- the Σ17 (223)[1-10] symmetric tilt grain boundary in CsCl-type RhAl: r²SCAN r_max of interstitial sites (site centre to nearest nucleus) 2.20 Å
- CH₃C(C)C(C)(CH₃)O adsorbate on Ru(0001): rev-vdW-DF2 (remark: this method missed its lab check) reaction energy to form it from the gases CH₄, H₂O and H₂ 5.09 eV
- monoclinic ZrO₂ (No. 14), C–vacancy defect pair (C_O–Vac_O), charge -1, spin 1/2, on the O site with 4 Zr at a mean 2.21 Å and the O site with 3 Zr at a mean 2.09 Å, about C1 symmetry, nucleus: Zr with 7 O at 2.06 to 2.28 Å, 3.39 Å from the atom with the most spin: HSE06 Voronoi spin population of the atom 0.006 electrons, PAW-sphere s spin population of the atom 0.002 electrons, d-projected spin magnetization within the atom's PAW sphere 0.005 electrons
- fourth transition state in the aqueous cleavage of the Sn-O bond of Sn(CH3)(OH)2-OSn(OH)2CH3 (a cluster model of a tin-oxo resist) by oxalic acid, 3 further explicit waters, etchant at 1 mol/L, a path on which the metal first binds the new group; at this point: Sn-O breaks: ωB97M-V/SMD//B3LYP-D4 Sn-O WBO (bond to leaving group) 0.05, IAO atomic charge at the Sn centre 1.82 e, q_IAO(leaving O) -0.93 e
- H₂S adsorbed on the clean Rh(111) surface, not dissociated, surface concentration 1.01E14 cm-2: rev-vdW-DF2 (remark: at best metastable, as a reacted form is lower in r2SCAN+rVV10) shortest adsorbate–surface S–Rh distance 2.27 Å
- Pt (No. 225): PBEsol bulk N(EF) 2.00 states/(eV atom)
- 2H-WSe₂ (No. 194), Co on the W site: DD-RSH-CAM shortest Co–Se bond length, q = 0 2.55 Å, displacement of Co from the lattice site in charge state 0 0.08 Å, shortest Co–Se bond length, q = -1 2.52 Å, displacement of Co from the lattice site in charge state -1 0.04 Å, shortest Co–Se bond length, q = -2 2.54 Å, displacement of Co from the lattice site in charge state -2 0.03 Å
- melt-quenched amorphous InGaZnO₄ (quench rate 3 K/ps), O atom (bonded to 3 In and 1 Zn; 3.33 Å from the defect) at an O vacancy (charge +2; the missing O was bonded to 2 In and 1 Zn; nearest metals In at 2.2 Å, Zn at 2.5 Å, Ga at 2.9 Å, In at 3.4 Å and Zn at 3.5 Å): LAK on r2SCAN geometries (remark: such values missed their lab check; a learned potential made the glass) ¹⁷O quadrupolar coupling constant C_Q -2.92 MHz
- Si (Fd-3m), under a constant hydrostatic pressure of 4 GPa, in tension along [100], other stresses relaxed, stress and strain counted from the hydrostatic state: r²SCAN volumetric strain at a tensile strain of 30% 8.3 %
- amorphous Si₃N₄ surface with 4.3 NH₂ nm⁻² and 4.3 NH nm⁻², reaction N-H* + Ru(dmpd)2 → N-Ru(dmpd)* + Hdmpd (Ru(dmpd)2 = bis(2,4-dimethylpentadienyl)ruthenium) at a full inhibitor layer of acetic acid (bound by AcOH + NH2* → C2H3O2* + NH3; 4.3 per nm²), less one molecule per cell,, 1.16 nm² supercell: ωB97M-V//r2SCAN+rVV10 (remark: not checked against measurements; its edge-sharing tetrahedra may be unusually reactive; one patch of a glass that a learned potential made; the slab has a lower form) ΔE, separated reactants → separated products 1.12 eV
- amorphous In-Ga-Zn-O (In:Ga:Zn = 1:4:1), Ga atom (neighbours O at 1.82, 1.84 and 1.85 Å; nearest metal Zn at 3.04 Å; 1.84 Å from the defect) with the most spin in its sphere at an O vacancy (charge +1; the missing O was bonded to 3 Ga; nearest metals Ga at 1.8 Å, Ga at 2.0 Å, Ga at 2.2 Å, Zn at 2.9 Å and Ga at 2.9 Å): HSE06 on r2SCAN geometries (remark: not checked against measurements; a learned potential made the glass; it may ionize in a larger cell; this method's Ga and In couplings were 30 to 70% too small in two measured radicals; the isotropic part lacks core polarization; this form is never the stable one in HSE06) a_iso for ⁶⁹Ga 2035 MHz, principal hyperfine parameter Aii(⁶⁹Ga), smallest by absolute value 1971 MHz, ⁶⁹Ga hyperfine coupling Ayy (intermediate-magnitude principal value) 1972 MHz, principal ⁶⁹Ga HFCC (largest in magnitude) 2161 MHz
- amorphous In-Ga oxide (In:Ga = 1:2), H atom (neighbours In at 1.97 Å (which has 5 O), In at 2.00 Å (4 O); nearest O at 2.50 and 2.54 Å) at an O vacancy holding two H (charge 0; as two H on metals; the missing O was bonded to 1 In and 2 Ga; nearest metals Ga at 1.9 Å, In at 2.4 Å, In at 3.1 Å, Ga at 3.3 Å and Ga at 3.4 Å): HSE06 on r2SCAN geometries (remark: such values missed their lab check, which had only other elements; a learned potential made the glass; includes a lasting rearrangement of the glass; the sign means little, as η is near 1) ²H QCC (C_Q) -0.029 MHz, electric-field-gradient (EFG) asymmetry η 0.95
- bare α-Al2O3(0001), F atom (bonded to Mo; F-Mo 1.85 Å) of intact adsorbed MoF6, coverage 0.73 per nm²: r2SCAN+rVV10 (remark: partly dissociated, with a bond stretched by over 18%; at best metastable, as a reacted form is lower; a bond of the surface opens) vertical distance above the highest heavy atom of the adsorbate-free surface 4.1 Å
- formation of the SiCl(NH₂)₂⁺/NH₂⁻ ion pair in electron collisions with free SiCl(NH₂)₃ molecules: r2SCAN-D4//ωB97X-D3(BJ) (remark: not checked against measurements) Eth (thermochemical, 0 K) 10.20 eV
- monoclinic HfO₂ (No. 14), N–Si defect pair (N_O–Si_Hf), charge +2, spin 1/2, on the O site with 3 Hf at a mean 2.08 Å, about C1 symmetry, nucleus: Si with 4 O at 1.71 to 1.78 Å and 1 N at 1.82 Å, part of the defect, 1.82 Å from the atom with the most spin: PBEsol on HSE06 geometries (remark: the isotropic part lacks core polarization) ²⁹Si Fermi contact term 21.4 MHz, b(²⁹Si) (A∥ = a + 2b) -0.87 MHz
- Mo (No. 229), interstitial S, S₂ partial pressure of 1 bar, provided no compound precipitates: PBEsol on rescaled r2SCAN geometries (remark: not checked against measurements) log₁₀ solubility of S (S/host atomic ratio) at 100 °C -44.6, log₁₀ solubility of S (S/host atomic ratio) at 400 °C -26.9, log₁₀ solubility of S (S/host atomic ratio) at 800 °C -18.6
- bixbyite In₂O₃ (No. 206), vacancy–H defect pair (Vac_O–Hᵢ), spin magnetic moments of 1 and 0 μB in charge states +2 and +1, respectively, metastable in charge state +2: HISS (remark: one charge is never the lowest (negative U); the pair isn't bound at some charges; one vibration describes it poorly; the host also self-traps holes; from an extrapolated curve; such barriers missed their lab check, and real ones can be far lower) Eb (Marcus), hole capture, q = +1 0.00 eV
- 6-atom Ir cluster on TiN(111), with a full layer of O in the places of the next N, and H on one O in three, most stable three-dimensional or standing geometry: r2SCAN+rVV10 (remark: an idealized termination) closest Ir···Ir contact within the cluster 2.30 Å, min. distance to a surface oxygen atom 2.03 Å, net atomic charge summed over the cluster, Bader method 0.42 e, Σm_Hirshfeld over the cluster atoms (spin only) 0.9 Bohr magnetons, E_adh (vs. isolated cluster at its as-adsorbed geometry, positive if bound) 4.32 eV
- gaseous Ir(Me-amd)2, name: bis(N,N'-dimethylacetamidinato)iridium: ωB97M-V//ωB97X-D3(BJ) (remark: not checked against measurements; more diffuse functions might bind the anion more) adiabatic electron affinity (EA_a) 0.03 eV, vertical detachment energy of the anion 0.11 eV
- product complex of the gas-phase protolysis Ru(EtCp)2 + CH3OH → Ru(CH3O)(EtCp) + EtCpH, singlet; EtCpH: 1-ethylcyclopentadiene: PBE0-D3(BJ)//ωB97X-D3(BJ) (remark: not checked against measurements) ΔH_298 with respect to the isolated reactants 125.8 kJ/mol
- decomposition of adsorbed Ru(CH₃C(CH₂)CH₃)Cl(CO)₃ into adsorbed RuCl(CO)₃ and adsorbed CH₃C(CH₂)CH₃ on the Al-terminated (100) surface of RuAl: RPBE//rev-vdW-DF2 (remark: only an estimate, as no saddle converged) activation energy (Ea) relative to the adsorbed reactant state 0.12 eV
- Pd₂Si(202̄1) surface (No. 189), outer planes as cut: Pd/Pd/Si/Pd at depths of 0.0/0.6/0.7/1.0 Å: r2SCAN+rVV10//rev-vdW-DF2 (remark: not checked against measurements) work function φ 4.79 eV; vs observed: Pd2Si (P-62m): work function = 5.1 eV (approximate mid-value of reported values)
- regular Si-O bond near the a-La₂O₃/a-SiO₂ interface, 2.7 Å into the amorphous SiO2 from interface 1, total charge 0, reaction: Si-O + H2 → Si-H + H-O: HSE06 (remark: one path at one site in one model; may include a change elsewhere in the stack; not checked against measurements) initial-state energy, EIS, with the lone neutral site and H₂ in the gas phase as the energy zero 0.56 eV, ETS relative to neutral site + H₂(g) 2.40 eV, energy change from the isolated neutral site and gaseous H₂ to the final state 0.54 eV
- Cu (111), bare, reaction C4H10O3P* + H2 → BuPO3H2 + H* at a full inhibitor layer of butylphosphonic acid (bound by BuPO3H2 → PC4H10O3* + ½ H2; 5.4 per nm²), 1.48 nm² supercell: r2SCAN+rVV10 (remark: this method missed its lab check on layers' densities and losses) E(adsorbed products) − E(separated reactants) -0.24 eV, ΔE, separated reactants → separated products 1.64 eV, E_des of the gaseous product 1.88 eV
- HfO₂ (Pbcn, SG 60) with magnesium at 6.25% of cation sites, charge neutrality being kept by oxygen vacancies at 3.12% of oxygen sites, no applied stress, one SQS realization with cell contents Hf₃₀Mg₂O₆₂: r²SCAN (remark: not checked against measurements) smallest pseudocubic lattice constant 4.926 Å, middle pseudocubic lattice parameter 5.211 Å, longest cell edge in the pseudocubic setting 5.687 Å
- α-PbO2-type TiO2 with 2 Sc for Ti and 1 O vacancy in 16 formula units, lowest arrangement found, stress-free: PBEsol (remark: the same calculation in r2SCAN+rVV10 missed its lab check; the rutile cell can't hold a distortion that may lower it; these methods wrongly put other TiO2 phases below rutile; the α-PbO2-type cell's phonons weren't tested) total energy with respect to the rutile phase 8.7 meV per formula unit
- phosphosilicate glass with one P to eight Si (modelled as Si32P4O74), reaction Si-O + NH3 → Si-NH2 + H-O of one molecule with one Si-O bond, at one 1.65 Å bond picked for a low transition state, with the attacked Si bonded to 4 O, and the leaving O to 1 P and 1 Si at an angle of 153° to the bond: r2SCAN+rVV10 (remark: this method missed its lab check on reaction energies; the glass is a bond-switching model) product-state energy with the free molecule plus empty glass as the zero of energy (negative = more stable) 0.33 eV
- gaseous W(O)Me2, name: dimethyloxotungsten: ωB97X-D3(BJ) (remark: a ground state's spin is unsure) zero-point energy correction 1.969 eV
- Si–O bond cleavage in the low-k organosilicate cluster model Si(CH₃)₃–OSiH₃ by OH⁻ with N(CH₃)₄⁺ in aqueous solution, associative reaction path, 1 M etchant as a preformed complex, 3 added explicit waters: ωB97M-V/SMD//B3LYP-D4 (remark: this method missed its lab check; the change with temperature is unreliable) activation free energy at 80 °C (largest rise from the reactants or any earlier minimum) 79.2 kJ/mol, log10 of the Eyring rate constant per bond (s⁻¹) at 80 °C and 1 M preassociated etchant 1.2
- polar orthorhombic (Pca21) Hf0.5Zr0.5O2 with In on 12.5% of the cation sites and compensating vacancies on 3.12% of the O sites, stress-free, one quasi-random Hf14Zr14In4O62 cell, uniform polarization reversal through the tetragonal structure: r2SCAN+rVV10 (remark: the tetragonal structure is distorted) volume per cation at the transition state 33.70 Å^3, calculated bandgap (at the transition state) 3.88 eV
- 2nd intermediate of Si-O scission in SiO₂ wet etching (etchant HF, water solvent, cluster model SiF₃-OSiF₃), 3 further explicit waters, etchant at 1 mol/L, associative path; at this point: adduct: ωB97M-V/SMD//B3LYP-D4 Si-O WBO (bond to leaving group) 0.52, IAO atomic charge at the Si centre 1.99 e, q_IAO(leaving O) -1.04 e
- formation of the TiCl(OH)₂⁺/OH⁻ ion pair in electron collisions with free TiCl(OH)₃ molecules: B2GP-PLYP-D3(BJ)//ωB97X-D3(BJ) (remark: not checked against measurements) Eth (thermochemical, 0 K) 10.60 eV